Simulation summary

Formula & Space group & Theory & Result \\
\hline
Pt4CuZnAl2 & #166 & r²SCAN & 5d orbital population per Pt atom (occupied states) 9.2; occupied Pt 5d band center relative to the Fermi level -3.95 eV; 3d orbital population per Cu atom (occupied states) 9.8; occupied Cu 3d band center relative to the Fermi level -2.73 eV; 3d orbital population per Zn atom (occupied states) 10; occupied Zn 3d band center relative to the Fermi level -7.86 eV \\
CuZrTiSe4 & #74 & r²SCAN & cell volume per atom 22.2 A^3/atom \\